Computed values

Compound  Case  Method  Remark  Ea,app (from the gas-phase reactant) [eV]
the reaction Mo(CH2CHCH2)Cp(CO)2* → MoCp(CO)2* + CH2CHCH2* on Mo(110) precovered with 4.6 H per nm²  1.75 nm² cell  RPBE//rev-vdW-DF2  only an estimate, as no saddle converged  -2.12